DFT results

formula; symmetry; system; functional; remark; result; experiment
ordered Hf0.5Ti0.5Si; No. 11; -; PBE+SOC; -; electronic density of states near the Fermi level (within about 0.2 eV) 0.268 states/eV per atom; -
Ba2RuTaO6; No. 123; -; r2SCAN; -; "electronic density of states near the Fermi level (within about 0.2 eV) 0.199 states/eV per atom; near-EF spin polarization -79.29 %; largest single-site spin moment (m_max) 0.649 μ_B"; -
ZrNbSiGe; No. 47; -; BLYP; -; electronic density of states near the Fermi level (within about 0.2 eV) 0.498 states/eV per atom; -
Fe5Co2MnNi2; P4/mmm; at 6 GPa; r2SCAN; -; "electronic density of states near the Fermi level (within about 0.2 eV) 0.879 states/eV per atom; near-EF spin polarization -51.70 %; largest single-site spin moment (m_max) 3.004 μ_B"; -
Pt2InP; No. 31; +2% uniaxial strain along [001]; PBEsol; -; "electronic density of states near the Fermi level (within about 0.2 eV) 0.305 states/eV per atom; strain energy 2.865 meV atom⁻¹; uniaxial stress (tension positive) 2.691 GPa"; -
TiWO5; No. 38; -; PBE; -; electronic density of states near the Fermi level (within about 0.2 eV) 0.088 states/eV per atom; -
NaBiRu2O6; P4mm; -; RPBE; -; electronic density of states near the Fermi level (within about 0.2 eV) 0.525 states/eV per atom; -
La2TiScO6; No. 123; -; revPBE; -; electronic density of states near the Fermi level (within about 0.2 eV) 0.418 states/eV per atom; -
ordered Si0.5Sn0.5; No. 221; -; r2SCAN; -; "electronic density of states near the Fermi level (within about 0.2 eV) 0.515 states/eV per atom; avg. Fermi velocity vF 14.71 10⁵ m/s; relative energy E_rel (reference: Amm2 structure) 221.5 meV atom⁻¹"; -
Fe2Co3Ni3; No. 69; -; PBEsol; -; "electronic density of states near the Fermi level (within about 0.2 eV) 0.836 states/eV per atom; near-EF spin polarization -59.22 %; VRH shear modulus G 107.0 GPa; VRH-averaged elastic modulus E 276.3 GPa; largest single-site spin moment (m_max) 2.654 μ_B"; -
VNbO4; No. 65; -; SCAN; -; "electronic density of states near the Fermi level (within about 0.2 eV) 0.381 states/eV per atom; largest single-site spin moment (m_max) 1.645 μ_B"; -
gallium antimonide; No. 166; at 2 GPa; PBEsol+D3(BJ); -; "electronic density of states near the Fermi level (within about 0.2 eV) 0.481 states/eV per atom; avg. Fermi velocity vF 13.98 10⁵ m/s"; -
B2 CaTl; -; -; r2SCAN; -; "electronic density of states near the Fermi level (within about 0.2 eV) 0.451 states/eV per atom; avg. Fermi velocity vF 10.01 10⁵ m/s"; -
PdTe2; P-3m1; at 6 GPa; revPBE; -; "electronic density of states near the Fermi level (within about 0.2 eV) 0.461 states/eV per atom; avg. Fermi velocity vF 7.095 10⁵ m/s"; -
B31 nickel monosilicide; -; -1.5% biaxial strain in the (100) plane; LDA; -; "electronic density of states near the Fermi level (within about 0.2 eV) 0.253 states/eV per atom; strain energy 5.576 meV atom⁻¹; mean biaxial stress (tension positive) -5.187 GPa"; -
Sn2SSe2Te; P3m1; -1% biaxial strain in the (0001) plane; PBE+D3(BJ); -; "electronic density of states near the Fermi level (within about 0.2 eV) 0.229 states/eV per atom; strain energy 1.798 meV atom⁻¹; mean biaxial stress (tension positive) -1.039 GPa"; -
Sr2MnFeO6; No. 123; -; LDA; -; "electronic density of states near the Fermi level (within about 0.2 eV) 0.356 states/eV per atom; near-EF spin polarization 34.92 %; largest single-site spin moment (m_max) 2.640 μ_B"; -
Ga2Pb; Fd-3m; -; PBE; -; electronic density of states near the Fermi level (within about 0.2 eV) 0.445 states/eV per atom; -
BiSb3Se2Te4; No. 44; at 1.5 GPa; TPSS; -; electronic density of states near the Fermi level (within about 0.2 eV) 0.578 states/eV per atom; -
B2 MgAg; -; at 4 GPa; r²SCAN+rVV10; -; "electronic density of states near the Fermi level (within about 0.2 eV) 0.253 states/eV per atom; avg. Fermi velocity vF 13.93 10⁵ m/s"; -
Ti3C2; No. 160; -; LAK; -; electronic density of states near the Fermi level (within about 0.2 eV) 0.469 states/eV per atom; -
Cs2AuAlI6; P4/mmm; -; PBEsol; doubtful; electronic density of states near the Fermi level (within about 0.2 eV) 0.088 states/eV per atom; -
dihafnium nitride; No. 136; -; r2SCAN; -; electronic density of states near the Fermi level (within about 0.2 eV) 0.390 states/eV per atom; -
antiperovskite Fe3PdN; -; +3% biaxial strain in the (001) plane; PBEsol; -; "electronic density of states near the Fermi level (within about 0.2 eV) 0.888 states/eV per atom; near-EF spin polarization -62.01 %; largest single-site spin moment (m_max) 2.652 μ_B; mean biaxial stress (tension positive) 10.22 GPa"; -
Li3Ga; No. 225; +1% uniaxial strain along [111], other dimensions held; PBE; -; "electronic density of states near the Fermi level (within about 0.2 eV) 0.403 states/eV per atom; avg. Fermi velocity vF 8.038 10⁵ m/s; strain energy 0.311 meV atom⁻¹; uniaxial stress (tension positive) 0.606 GPa"; -
MnNiSe2; No. 164; at 2.5 GPa; PBEsol; -; "electronic density of states near the Fermi level (within about 0.2 eV) 0.498 states/eV per atom; avg. Fermi velocity vF 3.628 10⁵ m/s; near-EF spin polarization 20.17 %; largest single-site spin moment (m_max) 3.252 μ_B"; -
2H-niobium diselenide; -; +0.5% biaxial strain in the (0001) plane; GFN1-xTB (tight binding); doubtful: it relaxed to a cell whose proportions differ from the given one's by over 8%; "electronic density of states near the Fermi level (within about 0.2 eV) 1.475 states/eV per atom; strain energy 0.452 meV atom⁻¹; mean biaxial stress (tension positive) 0.534 GPa"; -
ZnPb2WO5; No. 156; -; rev-vdW-DF2; -; electronic density of states near the Fermi level (within about 0.2 eV) 0.474 states/eV per atom; -
L10 NiFe; No. 123; +1% uniaxial strain along [001]; r2SCAN; -; "electronic density of states near the Fermi level (within about 0.2 eV) 0.607 states/eV per atom; avg. Fermi velocity vF 5.016 10⁵ m/s; near-EF spin polarization -52.02 %; largest single-site spin moment (m_max) 2.906 μ_B; strain energy 0.389 meV atom⁻¹; uniaxial stress (tension positive) 1.671 GPa"; unstrained Fe0.5Ni0.5 (alloy, Fm-3m): ordered moment = 2.54 μB (single crystal, for Fe, 300 K, disordered, neutron scattering)
GdTaP2Cl2; No. 166; -; r2SCAN; doubtful; "electronic density of states near the Fermi level (within about 0.2 eV) 0.156 states/eV per atom; near-EF spin polarization 35.51 %"; -
Pd4Ge2Si3; Amm2; -; r2SCAN; -; electronic density of states near the Fermi level (within about 0.2 eV) 0.331 states/eV per atom; -
NbWSi4; No. 38; +1.2% biaxial strain in the (010) plane; PBE; -; "electronic density of states near the Fermi level (within about 0.2 eV) 0.595 states/eV per atom; mean biaxial stress (tension positive) 3.320 GPa"; -